When the reactant complex of the gas-phase abstraction NbH3Cp2 + CH3 → NbH2Cp2 + CH4 (spin-1/2 state) is calculated with PW6B95-D3(BJ)//ωB97X-D3(BJ) (remark: not checked against measurements), the enthalpy at 298 K relative to the separated reactants is -7.2 kJ/mol.
We ran HISS on a regular silicon-silicon bond with extra nitrogen close to the interface between SiO2 and Si(001) (model 2) (located in Si, interface 1 at a distance of 1.9 Å) (remark: one site in one model; one charge is only metastable; its rebonding leaves an atom further out short of a bond; the same calculation in HSE06 missed its lab check) and found that its transition level above valence band of Si (0/-1) is 1.44 eV.
When the In-doped Σ3(110) twist grain boundary in bcc molybdenum (areal solute density 1/0.84 nm⁻²) is calculated with r²SCAN (remark: only its sign was checked against measurements), the Rice-Wang change in the work of separation per solute atom (negative if embrittling) (solute left where the cleavage finds it) is -2.05 eV and the change in the work of separation per area (solute left where the cleavage finds it) is -0.39 J/m².
When an O atom (bonded to 3 Ga; 3.64 Å from the defect) at an O vacancy holding one H (charge -1; as H on metal; the missing O was bonded to 3 Ga; nearest metals Ga at 1.9 Å, Ga at 2.0 Å, Ga at 2.2 Å, Ga at 3.0 Å and Ga at 3.2 Å) in am-Ga2O3 is calculated with r²SCAN (remark: such values missed their lab check; a learned potential made the glass; metals trap two of the electrons), the quadrupole coupling C_Q of ¹⁷O is 5.35 MHz and the field-gradient asymmetry η is 0.72.
We ran PBEsol on the step along [1-10] on the (110) surface of MoSi2 (C11b structure, unreconstructed, one layer high, from the vicinal (3 3 -2) surface with terraces 11.7 Å wide, lowest-energy edge termination in PBEsol at midway chemical potentials, whose least coordinated atom is Si with 5 neighbours, with 1 more Si atom per period than the crystal and its terraces would have, mean over the Si atoms with 8 neighbours within 3.13 Å) and found that its outward displacement from the bulk site (normal to the vicinal surface) is -0.01 Å and its mean change in its bond lengths from the bulk is -0.1 %.
We ran HSE06 on interstitial boron near the interface of SiO2 on Si3N4 (1.1 Å into the amorphous Si3N4 from interface 2, bonded to 1 N + 2 O at charge +3, bonded to 1 N + 1 O + 1 Si at charge -1, Fermi level at the VBM of amorphous Si3N4, against α-rhombohedral B) (remark: one site in one model; includes a wider rearrangement of the stack; its rebonding leaves an atom further out short of a bond; the defect moves or rebonds away from this site; not checked against measurements) and found that its formation energy (charge +2) is -0.35 eV.
When a shorted capacitor of wurtzite Zn0.67Mg0.33O (0001) between Al-ended CoAl(001) electrodes (8 cation planes thick, ordered alloy with zigzag chains of the rarer cation, CsCl-type CoAl strained to fit the film, single domain, planes counted from the interface that the polarization points away from) is calculated with r²SCAN+rVV10 (remark: not checked against measurements; an interface reacted), the out-of-plane polar cation-anion offset in cation plane 1 is 0.61 Å, the out-of-plane polar cation-anion offset in cation plane 2 is 0.63 Å, the out-of-plane polar cation-anion offset in cation plane 3 is 0.62 Å, the out-of-plane polar cation-anion offset in cation plane 4 is 0.61 Å, the out-of-plane polar cation-anion offset in cation plane 5 is 0.60 Å and the out-of-plane polar cation-anion offset in cation plane 6 is 0.59 Å.
When an ordered monolayer of the carboxylic acid C8H8O2 (R-COOH → RCOO* + H*, R = benzyl, H* on a surface anion) on unmodified HfO2(001) in the monoclinic phase (packing density 3.79 molecules/nm², 2 per supercell) is calculated with rev-vdW-DF2 (remark: includes a rearrangement of the surface), the mean number of bonds to the surface is 3 per molecule and the mean bond length from the molecule's O to the surface's Hf is 2.34 Å.